- Cs2 Sb1 Tl1 (Imm2): M06-SX (remark: doubtful) computed widest gap in the density of states around E$_{F}$ 0.471 eV, computed E$_{LUMO}$ − E$_{HOMO}$ 0.471 eV
- (110)-oriented Au1 Pt3 surface (P4/mmm), thickness t = 5.9 Å: HSE06 vacuum work function 5.55 eV
- Al11 Nb1 Ti4 (P4mm), neutral V$_{\mathrm{Al}}$ defect (site 4 of 7), 64-atom supercell, elemental reference states: HSE06 (remark: doubtful: it includes the strain energy of another functional's geometry) formation energy 2.60 eV
- Ni3Fe (P4/mmm), (110) surface, 3.5 Å film: PBEsol+SOC mean density of states in a window of roughly ±0.2 eV centred on E$_{F}$ 1.376 states/eV per atom, largest on-site spin moment 2.937 μB, largest magnitude of the atomic orbital moment μ$_{L}$ 0.070 μB
- InSbCl6 (P312), neutral Cl interstitial, 24-atom cell, from the pure elements: MACE-MPA-0+D3(BJ) (machine-learned potential) formation energy 0.10 eV
- (010)-oriented C2 Co1 Pu1 surface (Amm2), thickness t = 11.2 Å: rVV10 (remark: doubtful) vacuum work function 4.06 eV
- Cu1 Li4 Ni7 (Pm): MACE-MPA-0 (machine-learned potential) mean atomic volume 11.5 Å3/atom
- monoclinic zinc tungstate, Au$_{\mathrm{Zn}}$ defect, on 1 of 4 sublattice sites: r²SCAN unit-cell edge length a 4.743 Å, unit-cell edge length b 5.906 Å, cell parameter along the c axis 4.921 Å, average distance from the impurity site to the 6 nearest atoms 2.245 Å, relative change in volume per atom 4.786 %
- chalcopyrite cadmium silicon arsenide, Fe$_{\mathrm{Cd}}$ defect, on 1 of 8 sublattice sites: HSE06 (remark: doubtful: it includes the strain energy of another functional's geometry) energy of substitution 0.24 eV
- (11$\bar{2}$0)-oriented As1 Cs1 Zn1 surface (P$\bar{6}$m2), thickness t = 4.2 Å: HSE06 avg. NN distance r$_{NN}$ 2.756 Å, film thickness (nucleus to nucleus) 3.888 Å, smallest interatomic separation 2.315 Å
- Zn8S5Se3 (R3m), neutral Se vacancy (site 3 of 3), 48-atom cell, from the pure elements: LDA (remark: doubtful: it includes the strain energy of another functional's geometry) formation energy 3.83 eV
- As1 H1 Rb2 Zn1 (P2$_{1}$/m), Al$_{\mathrm{Zn}}$ defect, on 1 of 6 sublattice sites: GW (G0W0@r2SCAN) computed widest gap in the density of states around E$_{F}$ 1.451 eV, computed E$_{LUMO}$ − E$_{HOMO}$ 1.451 eV